Computed values

| Crystal | System | Theory | Remark | log10 uptake-rate ratio, Cu(111) over HfO<sub>2</sub>, at 150 °C (lower bound) | log10 uptake-rate ratio, Cu(111) over HfO<sub>2</sub>, at 250 °C (lower bound) | log10 uptake-rate ratio, Cu(111) over HfO<sub>2</sub>, at 350 °C (lower bound) | Upper estimate of log10 of the uptake rate on Cu(111) relative to HfO<sub>2</sub> at 150 °C | Upper estimate of log10 of the uptake rate on Cu(111) relative to HfO<sub>2</sub> at 250 °C | Upper estimate of log10 of the uptake rate on Cu(111) relative to HfO<sub>2</sub> at 350 °C |
|---|---|---|---|---|---|---|---|---|---|
| pristine Cu(111) compared to a-HfO<sub>2</sub> with a surface OH density of 6.7 per nm² | initial uptake of (cyclopentadienyl)trimethoxohafnium after the inhibitor bis(dimethylamino)dimethylsilane (100 Pa; a full layer wherever it stays), precursor partial pressure 10 Pa | transition-state theory on optB88-vdW//r²SCAN+rVV10 (no better than guessing on published processes) | r2SCAN+rVV10 missed its lab check on sticking probabilities; first steps on ideal surfaces, not a film's selectivity; one patch of a glass that a learned potential made; the limits are for a further step that takes 1 s or no time; this approach missed its lab check on selectivity; uptake on HfO2 is rough | 3.4 | 1.2 | -0.5 | 5.0 | 4.7 | 4.5 |